First-principles data

* In2Se3-tet/WSe2 vdW heterojunction: r²SCAN+rVV10 with HSE06 band edges band offset CBM(top layer) − CBM(bottom layer) -0.452 eV
* BaSnF6(01-12)/Ba2NF(10-11) heterojunction: r²SCAN+rVV10 with HSE06 band edges band offset VBM(film) − VBM(substrate) -6.98 eV, band offset CBM(film) − CBM(substrate) -1.06 eV
* film of AuZn(111) on ZrCl2(0001): r²SCAN+rVV10 (remark: this method failed a lab check: work of separation) work of separation per unit area 0.35 J m⁻²
* film of Zr2InN(0001) on GaAsO4(0001): r²SCAN+rVV10 shortest distance across the interface 2.04 Å, dipole potential step across the interface -0.14 eV
* P6/mmm YSi2(11-20) on Fd-3m ZnAl2S4(111): r²SCAN+rVV10 (remark: this method failed a lab check: work of separation) work of separation per unit area 1.21 J m⁻²
* β-AlGaO3/β-Al0.75In0.25GaO3 on β-Ga2O3(001): a dielectric-dependent hybrid with spin–orbit coupling (remark: this method failed a lab check: barrier for holes) band offset VBM(first layer) − VBM(second layer) -0.064 eV
* amorphous Ti0.7La0.3O1.59N0.18 on Si: dielectric-dependent PBE0 (remark: a learned potential made the glass; this method failed its lab check) theoretical E_g of the dielectric 4.238 eV
* rhombohedral Al2O3(01-12) with a PtGe(101) overlayer: r²SCAN+rVV10 with HSE06 band edges (remark: this method failed a lab check: a barrier's change between two metals on one substrate) n-type Schottky barrier height 4.24 eV, p-type Schottky barrier height 3.96 eV
* P-4m2 Ga2AsP(001) [zincblende (100)] on I-42d ZnSiAs2(100), fit 4: r²SCAN+rVV10 (remark: not checked against measurements) band offset VBM(film) − VBM(substrate) -0.08 eV, band offset CBM(film) − CBM(substrate) -0.02 eV
* NbGa3 contact on O-terminated diamond(100): DFT-r2SCAN areal energy density of the interface -2.11 J m⁻²
* film of RuO2(101) on Cr3C(010): r²SCAN+rVV10 work of separation per unit area 5.75 J m⁻², shortest distance across the interface 1.86 Å, contact potential difference 0.61 eV
* PtSn2 contact on 3C-SiC(100): DFT-r2SCAN areal energy density of the interface 1.28 J m⁻²